crystal  space group  system  method  remark  result
Ag atom dissolved interstitially in amorphous Si3N4  -  for q = +2, averaged over cells with only the lowest-energy site of each counted  DFT (r2SCAN)  a learned potential made the glass; charge or spin leaves the guest in some cells; the guest binds to a flaw of the glass in some cells  Bader charge on the Ag atom 0.68 e; total magnetisation 1 μB
Ruddlesden-Popper phase Sr5Zr4O13  -  Cmc21 symmetry, no applied stress, a ≤ b in the frame of the ideal RP cell  r2SCAN+rVV10  -  unit-cell dimension a 4.106 angstrom; lattice constant b 4.106 angstrom; cell length c 37.259 angstrom; formula-unit volume 314.05 Å^3
Ru diffusion along the Σ3 (112)[1-10] symmetric tilt grain boundary in bcc Mo  -  -  RPBE  the same calculation in r2SCAN missed its lab check  vacancy-mediated migration barrier of substitutional Ru on Mo sites along [1-10], as an Ru–vacancy pair 1.28 eV; vacancy-mediated migration barrier of substitutional Ru on Mo sites along [11-1], as an Ru–vacancy pair 1.31 eV
slab model of the monoclinic Hf0.5Zr0.5O2 (001) surface (P21/c, free-standing, 6 cation layers)  -  Hf and Zr in alternate planes, 2×1 cell, bare, doped with 1 Ta for Hf and 1 N for O per 53 Å² cell, dopants in the outermost cation layer at the face with the lower vacuum level before doping  PBEsol on r2SCAN+rVV10 geometries  not checked against measurements  Ta solution energy with monoclinic TaON as source and monoclinic HfO2 as sink -0.097 eV per Ta; dopant-induced change in the vacuum energy difference across the slab (surface with higher E_vac before doping minus the opposite surface) 0.37 eV
the reaction O3* → O2* + O* on Ru(0001) precovered with 5.9 Cl per nm²  -  1.02 nm² cell  rev-vdW-DF2  this method missed its lab check on clean surfaces' barriers; no saddle, as the path falls straight to the products; the top lies below the separated reactants or products  height of the proposed path's energy maximum above the individually adsorbed products 2.76 eV; highest energy on the proposed pathway, relative to the vapor-phase reactant -2.91 eV
Br-for-NH2 exchanged GaN(10-10) at 1.0 per nm², with one NH2 on each top Ga and one H on each top N before the exchange  -  simulation cell with a 0.99 nm² cross-section parallel to the surface  r2SCAN+rVV10  -  broken back-bond count per simulation cell 0
orthorhombic Sb2Se3  Pnma  Ge on Se's site, on the 4c site with 3 Sb neighbours at a mean 2.87 Å  DD-RSH-CAM  -  nearest-neighbour Ge–Sb distance, charge state -2 2.72 angstrom; off-centre displacement of the Ge atom at charge -2 0.24 angstrom
cubic diamond (carbon)  -  substitutional B atom adjacent to a substitutional N atom, charge -1, Cs symmetry, atom: the defect's N, with 2 C and 1 B as neighbours  DFT (r2SCAN)  -  ω_E (stiffest axis, all other atoms clamped) 959 1/cm; Einstein wavenumber along the intermediate principal axis (all other atoms fixed) 946 1/cm; Einstein wavenumber along the softest principal axis (all other atoms fixed) 735 1/cm